First-principles data

With HSE06, we obtain for trigonal BaSn2As2 (barium tin arsenide) [P-3m1] a theoretical band gap of 0.2 eV. Calculations on hexagonal Ta2CoC (tantalum cobalt carbide) [P6_3/mmc] (spin-unpolarized) with r2SCAN yield a volume of 13 Å³ per atom. With PBE, we obtain for hexagonal Y5Sn3 intermetallic [P6_3/mcm] a density of 5.79 g/cm³, an energy above competing phases of -97 meV/atom, a cohesive energy of 4.58 eV/atom and a states at Fermi level of 0.59 per eV per atom. Calculations on cubic TaReRu2 intermetallic [Fm-3m] with r2SCAN yield a largest atomic moment of 1.05 μB, a magnetisation of 0.57 T, a size of the spin polarisation at Fermi level of 54 % and a lead of parallel spins over the best other order of 39 meV per magnetic atom.